Simulation summary

crystal & space group & case & theory & remark & result \\
\hline
SiO* on Si-terminated t-MoSi2(112) & - & - & r2SCAN+rVV10//rev-vdW-DF2 & the same calculation in rev-vdW-DF2 missed its lab check; the surface itself rearranges & chemisorption or physisorption energy (negative if bound) -2.80 eV; formation energy relative to H2O(g), SiH4(g) and H2(g) -1.05 eV \\
Mo(NH2)(HI) adsorbed on Mo/N-terminated β-Mo2N(001) & - & - & RPBE//rev-vdW-DF2 & the same calculation in rev-vdW-DF2 missed its lab check & ΔE_form (ref. Mo(s), HI(g), NH3(g), H2(g)) 0.57 eV \\
Pca2₁ HfO2 with 3.12% Ca on cation sites, compensated by vacancies on 1.56% of O sites & - & biaxially strained (-3%) (001) film, single Hf31CaO63 SQS, coherent polarization reversal through the tetragonal structure & LDA & not checked against measurements & polarization switching barrier 62.2 meV per formula unit; end-point energy difference of the switching path (final minus initial) at fixed dopant arrangement 23.0 meV per formula unit; ½ΔP on switching, c-axis component 59.5 μC cm⁻² \\
electrode reaction [Pt(OH)5(H2O)]⁻ + 2 H⁺ + 2 e⁻ = [Pt(OH)3(H2O)]⁻ + 2 H2O in water & - & - & ωB97M-V/SMD//B3LYP-D4 with 12 explicit outer waters plus a DLPNO-CCSD(T) correction found without them & the method's mean absolute error on like measurements is 0.09 V & standard electrode potential relative to the standard hydrogen electrode (SHE) 0.82 V \\
gaseous AsO & - & name: arsenic monoxide & B2GP-PLYP-D3(BJ)//ωB97X-D3(BJ) & not checked against measurements & vertical ionization energy 8.25 eV; adiabatic ionization potential 8.26 eV; electron affinity (vertical) 1.08 eV; adiabatic electron affinity EA_ad 1.24 eV; anion VDE 1.26 eV \\
H-transfer step from adsorbed CH3C(CH2)CH2 to the W(110) surface, CH3C(CH2)CH2* → CH3C(CH)CH2* + H* & - & - & harmonic transition-state theory on optB88-vdW//rev-vdW-DF2 & the same calculation in rev-vdW-DF2 missed its lab check on barriers & 200 °C forward rate constant, log10(k/s⁻¹) 10.2; 300 °C forward rate constant, log10(k/s⁻¹) 10.8; 400 °C forward rate constant, log10(k/s⁻¹) 11.3; log10 of the reverse rate constant in s⁻¹ at 300 °C, per site at unit coverages 5.9 \\
amorphous In-Ga-Zn oxide (In:Ga:Zn = 2:1:1) & - & Zn atom (bonded to 4 O at 1.90 to 2.00 Å), defect-free, quenched sample 1 & r²SCAN & such values missed their lab check; a learned potential made the glass & ⁶⁷Zn C_Q 13.7 MHz; EFG tensor asymmetry 0.64 \\
gas-phase reaction NbF5 → NbF4 + F & - & - & CCSD(T)//PBE0-D3(BJ) & not checked against measurements & bond dissociation energy at 298 K (as an enthalpy) 511.8 kJ/mol \\
Ru(EtCp)2 adsorbed on α-cristobalite SiO2(101) with 2.4 OSiMe3 and 2.4 OH per nm² & - & associative (non-dissociative) adsorption at 0.61 nm⁻² & rev-vdW-DF2//r2SCAN+rVV10 & not checked against measurements; one of several forms of this termination & E_slab+ads − E_slab − E_ads,free -0.60 eV \\
rutile TiO2 with 2 Ti replaced by Sc and 1 by W in a supercell of 8 formula units & - & zero-stress geometry, most favorable configuration found, SG Imm2 & DD-PBE0 on r2SCAN+rVV10 geometries & not checked against measurements & computed band gap E_g 3.25 eV \\
amorphous form of InGaZnO4 & - & In atom (neighbours O at 2.13, 2.17, 2.19, 2.20 and 2.26 Å; H at 1.97 Å; nearest metal Zn at 3.14 Å; 1.97 Å from the defect) at an O vacancy holding one H (charge +1; as H on metal; the missing O was bonded to 3 In and 1 Ga; nearest metals In at 2.1 Å, In at 2.2 Å, Ga at 2.3 Å, In at 2.3 Å and Ga at 3.3 Å) & LAK on r2SCAN geometries & such values missed their lab check, which had only other elements; a learned potential made the glass & quadrupole coupling constant C_Q of ¹¹⁵In -111 MHz; EFG tensor asymmetry 0.16 \\
hydrogenated amorphous silicon nitride (SiN:H) with 20% H (modelled as Si44N62H26) & - & one N2 molecule, at one cell's lowest site, centred 3.15 Å from the nearest atom of the undisturbed glass, closest contact N to H 2.59 Å, at rest & r2SCAN+rVV10 & the glass is a bond-switching model; for the intact gas, which may also react with the glass & net AIM charge on the molecule -0.02 e; internuclear distance of the molecule's bond 1.112 Å; displacement of the most displaced atom of the amorphous host 0.08 Å; glass-network distortion energy ΔE_dist 0.00 eV \\
carbon-doped Hf0.5Zr0.5O2 in the polar Pca2_1 phase, C on 3.12% of cation sites & - & mechanically free, single Zr16Hf15CO64 SQS, monodomain, long axis as 1, polarization as 3, sign of P taken from the fluorite reference & HSE06 & not checked against measurements & d33 piezoelectric coefficient -0.9 pm/V; d31 piezoelectric coefficient -4.1 pm/V; d32 piezoelectric coefficient -2.0 pm/V; d15 piezoelectric coefficient -3.9 pm/V; d24 piezoelectric coefficient 5.4 pm/V; substrate-clamped piezoelectric response d33,f along c -2.62 pm/V \\
tricarbonyl(2,3-dimethylbutadiene)ruthenium adsorbed on Co(0001), with a full layer of H in fcc hollows & - & coverage 1.19 per nm², intact & r2SCAN+rVV10 & - & surface deformation energy 0.01 eV; adsorbate preparation energy 0.01 eV; adsorbate-surface interaction energy E_int at the adsorbed geometry -0.64 eV; non-local van der Waals contribution to the adsorption energy -0.55 eV \\
non-crystalline In-Ga oxide of metal composition In:Ga = 3:1 & - & In atom (bonded to 6 O at 2.08 to 2.58 Å), quenched sample no. 2, free of defects & r2SCAN with semicore states & such values missed their lab check, which had only other elements; a learned potential made the glass; the sign means little, as η is near 1 & quadrupole coupling constant C_Q of ¹¹⁵In -312 MHz \\
gaseous GaH(OH)⁺ & - & singlet, cation of: hydrido(hydroxo)gallium & ωB97X-D3(BJ) & - & harmonic normal-mode frequency no. 1 of 6 counted from the lowest 487 1/cm; harmonic normal-mode frequency no. 2 of 6 counted from the lowest 503 1/cm; harmonic normal-mode frequency no. 3 of 6 counted from the lowest 671 1/cm; harmonic normal-mode frequency no. 4 of 6 counted from the lowest 870 1/cm; harmonic normal-mode frequency no. 5 of 6 counted from the lowest 2217 1/cm; harmonic normal-mode frequency no. 6 of 6 counted from the lowest 3852 1/cm \\
non-crystalline In-Zn oxide of metal composition In:Zn = 1:2 & - & O atom (bonded to 1 In and 3 Zn; 3.58 Å from the defect) at an O vacancy (charge 0; the missing O was bonded to 1 In and 3 Zn; nearest metals In at 1.3 Å, Zn at 1.7 Å, Zn at 2.4 Å, Zn at 2.6 Å and Zn at 3.5 Å) & r²SCAN & not checked against measurements; a learned potential made the glass; with the core hole its sign may differ & initial-state O 1s core-level binding energy shift relative to the O average in the defect-free film -0.48 eV; initial-state O 1s core-level binding energy shift relative to the same atom in the defect-free structure -0.11 eV \\
CCHCHC(O)CHC adsorbed on Mo(110) & - & - & rev-vdW-DF2 & - & nearest-neighbour C_ads–Mo_surf distance 2.07 Å; nearest-neighbour O_ads–Mo_surf distance 2.09 Å; d_max(C-C) within the adsorbate 1.47 Å; adsorbate C–O bond length 1.38 Å \\
β-Ga2O3 & C2/m & C on O's site, on the 4i site with 3 Ga neighbours at a mean 1.87 Å & DD-RSH-CAM & - & minimum C–Ga interatomic distance in charge state -1 1.88 Å; Δr(C) from the lattice site, q = -1 0.09 Å \\
gas-phase ion-pair formation e⁻ + Mo(cod)(CO)4 → Mo(cod)(CO)3⁻ + CO⁺ + e⁻ & - & cod: 1,5-cyclooctadiene & r2SCAN-D4//ωB97X-D3(BJ) & not checked against measurements & E_th (thermochemical, 0 K) 13.93 eV \\
clean (0001) facet of Ru & - & bis(2,4-dimethylpentadienyl)ruthenium adsorbed, in-plane cell area 1.01 nm², pressure of the gas 10 Pa & transition-state theory on rev-vdW-DF2//r2SCAN+rVV10 & this method missed its lab check on desorption; crowded by its periodic images; the adsorbed molecule has a nearly broken bond & log10(θ) at adsorption-desorption equilibrium for the intact molecule, 250 °C, reactions ignored 0.0 \\
amorphous In-Ga-Zn oxide (In:Ga:Zn = 3:1:2) & - & O atom (bonded to 3 In and 1 Zn; 2.90 Å from the defect) at interstitial H (charge -1; as a hydroxyl; nearest metals Zn at 2.4 Å, Zn at 2.4 Å, Zn at 2.6 Å, In at 2.6 Å and In at 2.7 Å) & r²SCAN & not checked against measurements; a learned potential made the glass; it may ionize in a larger cell; metals trap two of the electrons, and in HSE06 such forms are almost never as stable as charge +1; without the cell's charged background, about 0.2 eV higher per unit of positive charge; with the core hole its sign may differ & initial-state O 1s core-level binding energy shift relative to the O average in the defect-free film 0.03 eV; initial-state O 1s core-level binding energy shift relative to the same atom in the defect-free structure -0.03 eV \\
AlN(10-10) (clean surface) & - & F atom (bonded to Al of the surface; F-surface Al 1.67 Å; one of 2 alike) of reacted NF3 (split into N (on N) and 3 × F (on Al)), surface coverage 1.08 nm⁻² & r2SCAN+rVV10 & other products may be lower & perpendicular height above the outermost heavy atom of the adsorbate-free substrate 1.7 Å \\
isolated MgO(210) slab of 14 cation planes built from the B1 (Fm-3m) phase & - & clean surface & r2SCAN+rVV10 & not checked against measurements & mean cation–O bond length for 4-coordinate O at the surface 2.06 Å; average q_Bader of surface O bound to 4 cations -1.66 e; mean cation–O bond length for 5-coordinate O at the surface 2.04 Å; average q_Bader of surface O bound to 5 cations -1.66 e \\